DFT results

HSE06@PBE run on GeSi2N4 (space group P21/m), (010) surface, 7.4 Å film finished: VBM depth below vacuum = 6.71 eV